Computed values

Formula & Symmetry & Theory & Result \\
\hline
SrLiC$_3$O$_3$N$_3$ & No. 15 & r2SCAN & mean force-constant self-term for Li 75 N/m; mean force-constant self-term for Sr 93 N/m; mean force-constant self-term for C 856 N/m; mean force-constant self-term for O 389 N/m; mean force-constant self-term for N 598 N/m \\
orthorhombic W$_3$Sc$_2$O$_{12}$ & - & r2SCAN & mean force-constant self-term for Sc 237 N/m; mean force-constant self-term for W 1094 N/m; mean force-constant self-term for O 286 N/m \\